First-principles data

## monoclinic hafnium(IV) oxide in No. 14, F incorporated on the O sublattice neighboring Nb incorporated on the Hf sublattice, charge 0, spin 1, on the O site with 3 Hf at a mean 2.08 Å, about C1 symmetry, nucleus: Nb with 6 O at 2.09 to 2.27 Å and 1 F at 2.22 Å, part of the defect and with the most spin
DD-PBE0 on HSE06 geometries results
atomic spin population (Voronoi partitioning): 1.506 electrons

## hydroxylated (101) face of α-cristobalite SiO2 with 4.9 OH nm⁻² present as single silanols, band of the umbrella of CH3 bonded to C (mixed with the bend of CH bonded to two C and Ru; C-C stretch of CH bonded to two C and Ru; 2 modes per cell) at the reacting site before the step O-Ru(EtCp)* + N2H4 → O-Ru(NHNH2)* + EtCpH (earlier: Ru(EtCp)(dmpd) binds at O-H and loses dmpd as Hdmpd; dmpd = 2,4-dimethylpentadienyl), 1.6 nm² cell
r2SCAN+rVV10 results
remark: such values missed their lab check in r2SCAN+rVV10
position of the band's lowest-lying mode in the harmonic approximation: 1385 1/cm
ω_harm (highest mode of the band): 1397 1/cm